DFT results

HSE06 ΔSCF on r2SCAN geometries gives C on As's site next to Ga on As's site in zinc-blende GaAs [F-43m] (charge -1, atom: As with 4 Ga at 2.45 to 2.51 Å, 3.9 Å from the defect) (remark: such values missed their lab check; one k-point can split like atoms by about 0.3 eV) a core-level As 3d binding-energy shift (relative to the perfect crystal) of -0.39 eV.